crystal	symmetry	method	remark	E_f [eV/atom]
C6 Ca1	No. 194	HSE06	-	-0.1
Hf2 In1 N1	No. 160	r²SCAN+SOC	doubtful: it includes the strain energy of another functional's geometry	-1.1
ordered Cs0.25Rb0.75AuO	No. 44	HSE06	-	-0.8
Cu4 Hf3 Si2	No. 189	PBEsol	-	-0.5
Co4 Ni1 Pt5	No. 123	PBEsol	-	-0.1
Co1 Mo3 Ni2 Si3	No. 44	MS-B86bl	doubtful: it includes the strain energy of another functional's geometry	0.1
Cu1 S1 Te1 Y1	No. 166	vdW-DF2	doubtful: it includes the strain energy of another functional's geometry	-1.2
Mg2 Se4 Sn1 Zn1	No. 121	SCAN+rVV10	-	-0.9